When GdScO3 with the perovskite structure ((001) film at +3% biaxial strain, space group Cc, pseudocubic axes a ≤ b, single domain at 0 K and fixed strain) is calculated with DFT-LDA (remark: not checked against measurements), the average static dielectric constant is 19.2, the out-of-plane ε(0) is 17.8, the static κ along the a axis is 19.9, the static dielectric tensor component ε_bb is 20.0 and the static dielectric constant along c is 17.8. We ran r²SCAN+rVV10 with PBEsol's Born charges and ε∞ on anatase TiO2 with 1 W for Ti and 2 N for O in 8 formula units (lowest arrangement found, stress-free, space group Cm, the ideal anatase cell's axes a ≤ b, single domain at 0 K and fixed strain) (remark: this method missed its lab check) and found that its average static dielectric constant is 44.9, its static κ along the a axis is 50.8, its static dielectric tensor component ε_bb is 56.1 and its static dielectric constant along c is 27.9. When tetragonal (P42/nmc) HfO2 co-doped with 6.25 at.% Lu and 6.25 at.% Nb (cation basis) (fully relaxed Hf28Lu2Nb2O64 supercell, one special quasi-random structure) is calculated with GGA-PBEsol (remark: the same calculation in r2SCAN+rVV10 missed its lab check; the tetragonal cell is distorted, and is tetragonal only on average; the cell is held, and may deform if free; functionals disagree widely), the one third of the trace of the static dielectric tensor at fixed strain is 46.5, the lowest principal clamped static permittivity ε^S is 22.0, the intermediate principal static dielectric constant at constant strain is 55.8 and the maximum principal static dielectric constant, strain-clamped is 61.7. We ran DFT-LDA on neodymium-doped tetragonal HfO2 (space group P42/nmc) with Nd on 12.5% of its cation sites and compensating vacancies on 3.12% of its O sites (fully relaxed Hf28Nd4O62 supercell, one special quasi-random structure) (remark: the same calculation in r2SCAN+rVV10 missed its lab check; the cell is held, and may deform if free; linear only in small fields) and found that its one third of the trace of the static dielectric tensor at fixed strain is 35.6, its lowest principal clamped static permittivity ε^S is 25.2, its intermediate principal static dielectric constant at constant strain is 32.5 and its maximum principal static dielectric constant, strain-clamped is 49.2. When monoclinic Hf0.5Zr0.5O2, space group P21/c, with Y on 3.12% and Ta on 3.12% of cation sites (fully relaxed Hf15Zr15YTaO64 supercell, one special quasi-random structure) is calculated with r²SCAN, the one third of the trace of the static dielectric tensor at fixed strain is 19.1, the lowest principal clamped static permittivity ε^S is 15.7, the intermediate principal static dielectric constant at constant strain is 19.9 and the maximum principal static dielectric constant, strain-clamped is 21.7. When rutile TiO2 with 2 Al_Ti and 1 V_O per 16-f.u. cell (lowest arrangement found, (110) film strained 50% of the way to the lattice of MoO2, space group Cm, the ideal rutile cell's axes a ≤ b, single domain at 0 K and fixed strain) is calculated with r²SCAN+rVV10 with PBEsol's Born charges and ε∞ (remark: this method missed its lab check; the rutile cell can't hold a distortion that may lower it; for one orientation of the dopants; the cell is polar, so this may be a frozen ferroelectric's response; undoped rutile TiO2 comes out much too soft), the average static dielectric constant is 128, the out-of-plane ε(0) is 60.3, the static κ along the a axis is 103, the static dielectric tensor component ε_bb is 103 and the static dielectric constant along c is 178. We ran GGA-PBEsol on perovskite SrTiO3 with 1 La for Sr and 1 Li for Sr in 4 formula units (lowest arrangement found, stress-free, space group Cm, pseudocubic axes a ≤ b ≤ c, single domain at 0 K and fixed strain) (remark: the same calculation in r2SCAN+rVV10 missed its lab check; the cell is polar, so this may be a frozen ferroelectric's response; omits the quantum motion that keeps real SrTiO3 non-polar) and found that its average static dielectric constant is 61.0, its static κ along the a axis is 89.4, its static dielectric tensor component ε_bb is 54.6 and its static dielectric constant along c is 39.1. When polar orthorhombic (Pca21) ZrO2 with uncompensated vacancies on 6.25% of the O sites (stress-free, Zr32O60 cell) is calculated with r²SCAN+rVV10 (remark: not checked against measurements), the one third of the trace of the static dielectric tensor at fixed strain is 25.0, the average ion-clamped dielectric constant ε_∞ is 6.02, the κ along the long axis a (static, fixed strain) is 22.2, the ε_22(0), electronic plus ionic, at fixed strain is 26.3 and the clamped static relative permittivity along the polar axis c is 26.6. When P42/nmc-phase HfO2 (tetragonal) (epitaxially strained to the (011) plane of the polar phase at -1% biaxial strain, in its own lowest-energy orientation) is calculated with r²SCAN+rVV10 (remark: this method missed its lab check; the tetragonal cell is distorted, and is tetragonal only on average), the one third of the trace of the static dielectric tensor at fixed strain is 24.8, the clamped out-of-plane static dielectric constant with the c axis lying in the film plane is 25.7, the lowest principal clamped static permittivity ε^S is 17.9, the intermediate principal static dielectric constant at constant strain is 25.7 and the maximum principal static dielectric constant, strain-clamped is 30.7. When polar orthorhombic (space group No. 29) Hf0.5Zr0.5O2 co-substituted with Al (3.12% of cation sites) and Ga (3.12% of cation sites) plus compensating O-site vacancies (1.56% of O sites) (fully relaxed Hf15Zr15AlGaO63 supercell, one special quasi-random structure) is calculated with GGA-PBEsol, the one third of the trace of the static dielectric tensor at fixed strain is 26.3, the κ along the long axis a (static, fixed strain) is 21.9, the ε_22(0), electronic plus ionic, at fixed strain is 27.1 and the clamped static relative permittivity along the polar axis c is 29.9. When tetragonal (P42/nmc) HfO2 with Al on 6.25% of the cation sites, compensating vacancies on 1.56% of the O sites and uncompensated vacancies on 3.12% of the O sites (stress-free, one quasi-random Hf30Al2O61 cell) is calculated with HSE (remark: the same calculation in r2SCAN+rVV10 missed its lab check; the tetragonal cell is distorted, and is tetragonal only on average), the one third of the trace of the static dielectric tensor at fixed strain is 26.1, the lowest principal clamped static permittivity ε^S is 20.4, the intermediate principal static dielectric constant at constant strain is 27.9 and the maximum principal static dielectric constant, strain-clamped is 30.0. We ran DFT-LDA on P21/c ZrO2 with 6.25% of the cations replaced by Y, charge-balanced by O vacancies at 1.56% site concentration (in-plane lattice fixed to the polar phase's (001) plane at -2% biaxial strain, most stable orientation of this phase, one Zr30Y2O63 special quasirandom structure) (remark: not checked against measurements) and found that its one third of the trace of the static dielectric tensor at fixed strain is 18.2, its clamped static out-of-plane κ for the long axis along the film normal and the 2-fold axis in the film plane is 15.7, its average ion-clamped dielectric constant ε_∞ is 5.23, its lowest principal clamped static permittivity ε^S is 15.6, its intermediate principal static dielectric constant at constant strain is 18.9 and its maximum principal static dielectric constant, strain-clamped is 20.1. When Ruddlesden-Popper-type Sr2TiO4 with lead substituting for 2 of the strontium atoms in 4 formula units (lowest arrangement found, stress-free, space group P-1, the ideal Ruddlesden-Popper cell's axes a ≤ b, single domain at 0 K and fixed strain) is calculated with r²SCAN+rVV10 with PBEsol's Born charges and ε∞ (remark: this method missed its lab check), the average static dielectric constant is 49.4, the static κ along the a axis is 79.3, the static dielectric tensor component ε_bb is 43.7 and the static dielectric constant along c is 25.1. When monoclinic ZrO2, space group P21/c, anion-doped with nitrogen (6.25% of anion sites) and containing 3.12% compensating oxygen vacancies (σ = 0, Zr32O58N4 supercell) is calculated with HSE, the one third of the trace of the static dielectric tensor at fixed strain is 19.3, the lowest principal clamped static permittivity ε^S is 17.1, the intermediate principal static dielectric constant at constant strain is 20.0 and the maximum principal static dielectric constant, strain-clamped is 20.8. We ran r²SCAN on the polar orthorhombic Pca2_1 phase of ZrO2 with 12.5% of its cations replaced by La clustered on neighbouring sites and 3.12% of its O sites vacant for charge compensation (σ = 0, Zr28La4O62 supercell) (remark: the polar phase is strongly distorted) and found that its one third of the trace of the static dielectric tensor at fixed strain is 37.6, its κ along the long axis a (static, fixed strain) is 28.9, its ε_22(0), electronic plus ionic, at fixed strain is 32.1 and its clamped static relative permittivity along the polar axis c is 52.0. When (Er, H) co-doped rutile TiO2 (1 Ti-site Er and 1 interstitial H in 8 f.u.) (energetically most favorable arrangement found, no external stress, P1 space group, axes of the rutile parent cell with a ≤ b, single-domain fixed-cell response at 0 K) is calculated with r²SCAN+rVV10 with PBEsol's Born charges and ε∞ (remark: this method missed its lab check; the cell is polar, so this may be a frozen ferroelectric's response; undoped rutile TiO2 comes out much too soft), the average static dielectric constant is 69.9, the static κ along the a axis is 65.5, the static dielectric tensor component ε_bb is 69.1 and the static dielectric constant along c is 75.0.